PBE0-D3(BJ)//ωB97X-D3(BJ) predicts that electron-impact polar dissociation of VO gas to O⁻ + V⁺ (remark: not checked against measurements) has a thermochemical reaction threshold ΔE(0 K) of 11.59 eV. DFT-PBEsol predicts that CdNa2Sn [P63/mmc] (r²SCAN geometry) (remark: its Fermi surface is small, so slight doping could change this greatly) has a Sharvin conductance per unit area through the (0001) plane of 0.0208 ×10¹⁵ S/m², a Sharvin conductance per unit area through the (10-10) plane of 0.0593 ×10¹⁵ S/m², a Sharvin conductance per unit area through the (11-20) plane of 0.0588 ×10¹⁵ S/m² and a Sharvin conductance per unit area through the (10-11) plane of 0.0555 ×10¹⁵ S/m². transition-state theory on optB88-vdW//r2SCAN+rVV10 gives MoO2Cl2 adsorbed on a full inhibitor layer of (dimethylamino)trimethylsilane (bound by SiMe3(NMe2) + H* → SiC3H9* + C2H7N; 2.8 per nm²), less one molecule per cell, on amorphous SiO2 with 4.1 OH/nm² (1.45 nm² periodic slab model) (remark: not checked against measurements; one patch of a glass that a learned potential made; the slab has a lower form; with estimated vibrations) a base-10 logarithm of the rate constant for desorption of the intact molecule in s⁻¹ at 250 °C of 12.1. DFT (r2SCAN) predicts that an O atom (bonded to 3 In and 1 Zn; 3.39 Å from the defect) at an O vacancy (charge 0; the missing O was bonded to 1 In, 1 Ga and 2 Zn; nearest metals Ga at 1.7 Å, Zn at 1.8 Å, Zn at 1.9 Å, In at 2.6 Å and Ga at 3.3 Å) in amorphous InGaZnO_x (In/Ga/Zn molar ratio 3/1/2) (remark: such values missed their lab check; a learned potential made the glass) has a ¹⁷O C_Q of -2.46 MHz and an asymmetry parameter of the nuclear quadrupole interaction of 0.88. hybrid DFT (HSE06) gives N on O's site in amorphous Ga-Zn oxide (Ga:Zn = 1:5) (at an O site originally bonded to Ga at 1.82 Å, Ga at 1.84 Å, Zn at 1.98 Å) (remark: a learned potential made the glass; not checked against measurements, and a related check on crystals missed; a single hole may be bound too weakly; one site in one model) an effective correlation energy U of 1.10 eV. optB88-vdW//rev-vdW-DF2 predicts that SiHI2 adsorbed on the (010) surface of NiSi with mixed Ni/Si termination (lattice parameters b < a < c) (remark: the same calculation in rev-vdW-DF2 missed its lab check; a bond is so stretched that an adsorbate may be little more than its pieces; some starts fell apart, so it may be short-lived) has a reaction energy to form it from the gases HI, SiH4 and H2 of -2.86 eV. LAK on r2SCAN geometries gives an O atom (bonded to 1 Ga and 3 Zn; 2.65 Å from the defect) at an O vacancy holding one H (charge -1; as H on metal; the missing O was bonded to 2 In and 2 Zn; nearest metals Zn at 1.6 Å, Zn at 2.2 Å, In at 2.3 Å, In at 2.6 Å and Zn at 3.1 Å) in InGaZnO4 in the amorphous phase (remark: such values missed their lab check; a learned potential made the glass; it may ionize in a larger cell; metals trap two of the electrons, and in HSE06 such forms are almost never as stable as charge +1; includes a lasting rearrangement of the glass) a ¹⁷O C_Q of 2.55 MHz. B3LYP-D4/C-PCM predicts that the seventh transition state in the aqueous cleavage of the Si-O bond of SiF3-OSi(NH2)3 (a cluster model of silicon oxynitride) by HF2⁻ (3 further explicit waters, etchant at 1 mol/L, associative path; at this point: Si-O breaks) has a length of the Si–O bond to the leaving group of 3.023 Å and an imaginary-mode frequency νi (magnitude) of 53 cm⁻¹. DFT (r2SCAN) gives a Zn atom (bonded to 5 O; 3.22 Å from the defect) at an O vacancy holding two H (charge +2; as one H on metal and a hydroxyl; the missing O was bonded to 2 In and 2 Zn; nearest metals Zn at 1.8 Å, In at 2.1 Å, In at 2.4 Å, Zn at 3.0 Å and Ga at 3.4 Å) in amorphous InGaZnO_x (In/Ga/Zn molar ratio 1/1/2) (remark: such values missed their lab check; a learned potential made the glass) a ⁶⁷Zn quadrupole coupling constant (C_Q) of -26.4 MHz and an asymmetry parameter of the nuclear quadrupole interaction of 0.64. DFT-PBEsol predicts that the band of the symmetric C-H stretch of CH2 bonded to two C (mixed with the symmetric C-H stretch of CH2 bonded to C and Si; one mode per cell) at the reacting site after the step Si-H* + Si(nPr)(OMe)3 → Si-Si(nPr)(OMe)2* + MeOH on Si(100)-(2×1), with one H on each dimer atom (1.2 nm² cell) (remark: the product may have lower forms) has an ω_harm of 2899 cm⁻¹. DFT-PBEsol predicts that scandium-doped GaN, hexagonal BN-like polymorph with planarity enforced, 58.3% cation-site doping (unstressed, disorder represented by a single Sc28Ga20N48 quasirandom cell) (remark: not checked against measurements) has an energy relative to the wurtzite phase of 20.9 meV per formula unit. CCSD(T)//ωB97X-D3(BJ) gives the process WF2Cl(g) + e⁻ → WF2(g) + Cl⁺(g) + 2e⁻ (remark: not checked against measurements; a ground state's spin is unsure) a thermochemical reaction threshold ΔE(0 K) of 16.79 eV. optB88-vdW//r2SCAN+rVV10 predicts that the reaction Mo(C6H6)2 → C12H11Mo* + H* (by C-H scission) at a full inhibitor layer of bis(dimethylamino)dimethylsilane (bound by SiMe2(NMe2)2 → SiC6H17N2* + ½ H2; 2.0 per nm²), less one molecule per cell, on Mo (110), bare (1.54 nm² periodic slab model) (remark: not checked against measurements; a structure isn't fully relaxed; an unconfirmed saddle; its electronic state is in doubt; the inhibitors move aside, over an unknown barrier) has an apparent barrier (transition state vs. separated reactants) of -2.68 eV and a change in transition-state energy on inhibition, inhibited minus uninhibited, most favourable site on each surface of -0.06 eV. r2SCAN+rVV10 predicts that the reaction B-O + HCl → B-Cl + H-O of one molecule with one B-O bond in B/P co-doped amorphous silica (3 B and 2 P per 14 Si, Si28B6P4O75 supercell) (at the transition state for a representative 1.36 Å B–O bond, attacked B coordinated by 3 O, leaving O by 1 B and 1 Si at 137° to the bond) (remark: the glass is a bond-switching model; the attacked bond doesn't fully break) has a Bader charge on B at the site of attack of 2.43 e, a QTAIM charge of the leaving O atom of -1.56 e, a Bader effective charge of the Cl atom originating from the molecule of -0.69 e and a Bader charge of the transferred hydrogen of 0.62 e. r2SCAN ΔSCF on r2SCAN+rVV10 geometries gives a surface Al atom (bonded to 3 O, and to I of the adsorbate; 0.3 Å above the adsorbate-free surface's top heavy atom) beside intact adsorbed SiH2I2 on clean α-Al2O3(0001) (at a coverage of 0.73/nm²) (remark: its lab check passed, but had no case like this; its calibration, in a metal, may not carry over; at best metastable, as a reacted form is lower) an Al 2p3/2 BE (vs. E_vac of the adsorbate-free surface, one-point calibration to experiment) of 78.83 eV. rev-vdW-DF2//r2SCAN+rVV10 gives the reaction O-H* + HfCp2Me2 → O-Hf(C5H5)Me2* + CpH (HfCp2Me2 = bis(cyclopentadienyl)dimethylhafnium) at a full inhibitor layer of aniline (bound by aniline + OH* → C6H6N* + H2O; 4.2 per nm²), less one molecule per cell, on amorphous HfO2 with 6.7 OH/nm² (1.19 nm² periodic slab model) (remark: not checked against measurements; a surface atom is drawn up, over an unknown barrier; one patch of a glass that a learned potential made) a reaction energy from the separated reactants to the adsorbed products of 1.04 eV and a ΔE_rxn (separated reactants → separated products) of 0.89 eV. r2SCAN-D4//ωB97X-D3(BJ) gives the gas-phase dissociative ionization e⁻ + AlCpH2 → AlH2 + Cp⁺ + 2 e⁻ (remark: not checked against measurements) a thermochemical reaction threshold ΔE(0 K) of 11.45 eV. DFT (r2SCAN) gives an In atom (bonded to 6 O; 3.38 Å from the defect) at interstitial H (charge -1; as H on metal; nearest metals In at 1.8 Å, Zn at 1.9 Å, Zn at 1.9 Å, Zn at 2.3 Å and Ga at 3.2 Å) in amorphous InGaZnO_x (In/Ga/Zn molar ratio 2/1/1) (remark: such values missed their lab check, which had only other elements; a learned potential made the glass; usually not the lowest form at this charge) an indium-115 quadrupolar coupling C_Q of -105 MHz and an asymmetry parameter of the nuclear quadrupole interaction of 0.63. DFT (r2SCAN) gives an O atom (bonded to 3 In at 2.05 to 2.15 Å) in amorphous In-Ga oxide (In:Ga = 2:1) (defect-free, quenched sample 2) (remark: such values missed their lab check; a learned potential made the glass) a ¹⁷O C_Q of 4.46 MHz and an asymmetry parameter of the nuclear quadrupole interaction of 0.34. hybrid DFT (HSE06) gives interstitial F in amorphous In-Ga-Zn oxide (In:Ga:Zn = 5:1:6) (mean over 3 sites with 1 In + 1 Zn around the defect's anion, Fermi level at the conduction band minimum, against ½F2) (remark: a learned potential made the glass; not checked against measurements) an energy of formation for charge state -1 of -2.88 eV. r2SCAN+rVV10 predicts that the reaction PH2* → PH* + H* (decomposition of an adsorbed fragment; the group's H moves to a surface C atom that is two bonds from its site) at two neighbouring top atoms (C-PH2 and bare C) on otherwise H-covered 4H-SiC(000-1) (0.98 nm² simulation cell) has a TS distance between the H and C atoms that become bonded of 1.61 Å, a d(P–H) at the TS (bond cleaved) of 1.65 Å and a lower bound on ν‡ (imaginary mode, absolute value) of 1402 cm⁻¹. rev-vdW-DF2 gives the Ru(CH2C(CH)CH2)(CO)3 surface species on the (10-15) facet of Ru (remark: some starts fell apart, so it may be short-lived) a sum of net atomic Bader charges over the adsorbate of -1.10 e, a ΔWF on adsorption, 1.69 nm² per adsorbate of 0.20 eV and a maximum harmonic vibrational wavenumber of the adsorbate of 3064 cm⁻¹. RPBE predicts that a single Cu atom adsorbed on the W(110) surface at a biaxial tensile strain of 3% (remark: not checked against measurements) has a surface migration energy by the hopping mechanism, easiest direction of 0.276 eV. DFT (r2SCAN) predicts that an In atom (bonded to 5 O at 2.07 to 2.18 Å) in In2O3 in the amorphous phase (no defects, quench #4) (remark: such values missed their lab check, which had only other elements; a learned potential made the glass) has an indium-115 quadrupolar coupling C_Q of 206 MHz and an asymmetry parameter of the nuclear quadrupole interaction of 0.86. LC-ωPBE-D3(BJ)/SMD//B3LYP-D4 predicts that the aqueous oxidation of the Ge-Si bond of GeH(GeH3)2-SiH3 (a cluster model of SiGe) by peracetic acid (3 further explicit waters, etchant at 1 mol/L, one-step oxidation) (remark: this method missed its lab check; the change with temperature is unreliable; ωB97M-V's barriers for Ge and SiGe are far above those from measured etch rates) has a log₁₀(k_TST/s⁻¹) per bond (80 °C, [etchant] = 1 M) of -7.4. DFT-PBEsol predicts that a single Rh adatom at a B step (with a triangular microfacet), with Ag in every second site of its edge, of Rh(111) (remark: the adatom is metastable, as it's lower once it enters or rearranges the surface; the added element's arrangement is assumed) has a nearest-neighbor Rh distance at the step foot of 2.46 Å, a net Bader charge at the bottom of the step of -0.02 e and an absolute Hirshfeld spin moment at the foot of the step of 0.00 Bohr magnetons. RPBE gives La2O3 [P-3m1] (A-type structure, in tension along [10-10], other stresses relaxed) (remark: the same calculation in r2SCAN missed its lab check) a theoretical tensile strength, taken at the first true-stress peak of 9.00 GPa. DFT (r2SCAN) predicts that an In atom (bonded to 5 O; 4.00 Å from the defect) at an O vacancy holding one H (charge +1; as H on metal; the missing O was bonded to 3 In and 1 Zn; nearest metals Zn at 2.2 Å, In at 2.2 Å, In at 2.3 Å, In at 2.3 Å and Zn at 3.4 Å) in amorphous In-Zn mixed oxide with a molar In-to-Zn ratio of 2:1 (remark: such values missed their lab check, which had only other elements; a learned potential made the glass) has an indium-115 quadrupolar coupling C_Q of -83 MHz and an asymmetry parameter of the nuclear quadrupole interaction of 0.53. HSE06+rVV10 on r2SCAN+rVV10 geometries predicts that Fe adatom on a free-standing 1T-HfSe2 monolayer with a nearest-neighbour Se divacancy across the layer, one vacancy in the top and one in the bottom face (remark: not checked against measurements; the empty opening is metastable; assumes that the spin changes freely) has a through-sheet diffusion barrier from where the atom lands of 1.14 eV. DFT-PBEsol gives Ga-doped wurtzite Al0.67Sc0.33N with Ga on 16.7% of cation sites ((0001) film, biaxial strain ε = 0%, one Al24Sc16Ga8N48 quasirandom cell, no domain walls) (remark: not checked against measurements) a piezoelectric modulus e33 of 2.43 C/m², a piezoelectric modulus e31 of -0.72 C/m², a piezoelectric modulus e15 of -0.26 C/m² and an e31,f of -2.31 C/m². ωB97M-V//ωB97X-D3(BJ) gives the gas-phase dissociative ionization e⁻ + ZrH2F → ZrH2⁺ + F + 2 e⁻ (remark: not checked against measurements) a thermochemical reaction threshold ΔE(0 K) of 13.80 eV. RPBE//rev-vdW-DF2 predicts that an adlayer of MoCp on Si-terminated Mo3Si(110) (periodic surface cell of 1.35 square nanometres) (remark: not checked against measurements; at best metastable in rev-vdW-DF2; lies above a mixture of thinner and denser layers in rev-vdW-DF2) has an average formation energy per adsorbate at a coverage of 3.7 nm⁻², relative to bulk Mo and gas-phase CH4 and H2 of 6.61 eV.